First-principles data

Compound; Space group; System; measured; Theory; Remark; Result
Sr2TiSnO6 (strontium titanium tin oxide); I4/m, No. 87; (100) surface, film thickness 5.5 Å; -; LDA; -; "average nearest-neighbour interatomic distance 1.990 angstrom; slab thickness between the outermost nuclei 4.721 angstrom; minimum nearest-neighbour distance 1.746 angstrom"
chalcopyrite copper gallium ditelluride; I-42d, No. 122; (110) surface, film thickness 8.5 Å; -; WC; -; conduction band minimum below the vacuum level 3.75 eV
Bi2GePbTe5; P1, No. 1; -; -; PET-OMAD-S (machine-learned potential); -; θD^el 149.9 K
Ga2AlP3; P3m1; (11-20) surface, 9.7 Å film; -; PBE; -; E_surf 0.80 J/m²
rock-salt SrO; Fm-3m; (110) surface, 7.2 Å film; bulk SrO (Fm-3m): band gap 5.7 eV; PBEsol; -; calculated band-gap energy 1.94 eV
BiCl8Sb; Immm, No. 71; -; -; PET-OMat-S (machine-learned potential); doubtful: it includes the strain energy of another functional's geometry; ΔE_mix vs. Cmmm SbCl4 and Cmmm BiCl4 -24.46 meV/atom
Hf4ZrS10 (hafnium zirconium sulfide); C2/m, No. 12; two-dimensional (2D) nanosheet, 2-layer stack; -; PBE+D3(BJ); -; "average nearest-neighbour interatomic distance 2.544 angstrom; geometric thickness (center to center of the outermost atoms) 8.705 angstrom; mean spacing of neighbouring layers 5.782 angstrom"
W-Al compound WAl2; Cmmm, No. 65; -; -; PET-OMat-S (machine-learned potential); doubtful: it relaxed to a cell whose proportions differ from the given one's by over 8%; V/N 15.3 Å³/atom
tricobalt tetraoxide; Fd-3m, No. 227; Va(O)⁰, 28-atom host supercell; -; PBEsol; -; "total spin magnetic moment of the cell 0.056 μ_B; largest single-site spin moment (m_max) 2.031 μ_B"
WMo3SSe7; P3m1; Bi substituting for Se (site 1 of 7), 1 in 21; -; PBE; doubtful: it includes the strain energy of another functional's geometry; substitutional energy 2.08 eV
InGa2Al2Sb5 (indium gallium aluminum antimonide); R3m, No. 160; (11-20) surface, film thickness 6.7 Å; -; PBE; -; E_surf 0.47 J/m²
Hf2S7SeSn2; Cm, No. 8; Sn(Hf)⁰, 24-atom host supercell; -; r2SCAN; -; "average outward displacement of the defect's nearest neighbors 0.021 angstrom; max. displacement of host atoms 0.126 angstrom"
Al4AsP3; P-43m, No. 215; -; -; PBE; -; bulk modulus K 79 GPa
InGa3AlP5 (indium gallium aluminum phosphide); R3m, No. 160; (11-20) surface, film thickness 5.9 Å; -; r2SCAN; -; "average nearest-neighbour interatomic distance 2.354 angstrom; slab thickness between the outermost nuclei 4.673 angstrom; minimum nearest-neighbour distance 2.314 angstrom"
ScGaO3 (scandium gallium oxide); R32, No. 155; -; -; TPSS; -; conduction-band effective mass 0.41 mₑ
GeN4Si2; Cc, No. 9; Va(Ge)⁰, 28-atom host supercell; -; PBEsol; -; "average outward displacement of the defect's nearest neighbors 0.016 angstrom; max. displacement of host atoms 0.104 angstrom"